DFT results

Q: What does r²SCAN give for a (10-10) slab of Fe2Ge (space group P-62m) (slab thickness = 22.8 Å)?
A: The work function is 4.62 eV.

Q: What does DFT-LDA give for Ni2VPO7 (space group Cm)?
A: The largest spin moment on one atom is 1.540 μB.

Q: What does r²SCAN give for CaTi2Ir2 (space group I4/mmm)?
A: The lattice constant a is 4.226 Å, the lattice constant c is 10.85 Å, the density is 8.916 g/cm³, the mean distance to the nearest neighbour is 2.685 Å and the shortest distance between two atoms is 2.541 Å.

Q: What does GGA-PBEsol give for Re substituting for Ru in layered perovskite Sr2RuO4 (space group I4/mmm) (1 in 5) (remark: doubtful)?
A: The substitution energy is -2.01 eV.